At the PBEsol level, C2MoSi (space group No. 115) shows a ΔHf of 0.41 eV per atom. At the PBEsol level, Fe5Al8 (space group I-43m) shows a ΔHf of -0.29 eV per atom. According to r2SCAN, Pb5S5SeSn (space group No. 6) has a ΔHf of -0.63 eV per atom. According to rMS-RPBEl, monoclinic Te2V (remark: doubtful: it includes the strain energy of another functional's geometry) has a ΔHf of -0.34 eV per atom. At the WC level, HgMgS2 (space group No. 8) (remark: doubtful: it includes the strain energy of another functional's geometry) shows a ΔHf of -0.87 eV per atom. At the vdW-DF-C09 level, CoCu2Al8 (space group C2/m) (remark: doubtful: it includes the strain energy of another functional's geometry) shows a ΔHf of -0.15 eV per atom. At the MACE-MPA-0 (machine-learned potential) level, BaGdO3 (space group No. 167) shows a ΔHf of -2.88 eV per atom. At the rVV10 level, LiMgPd9W (space group No. 139) (remark: doubtful: it includes the strain energy of another functional's geometry) shows a ΔHf of -0.25 eV per atom.